r²SCAN predicts that Sr2H2Te (space group P-3m1) has an energy of formation of -1.14 eV per atom.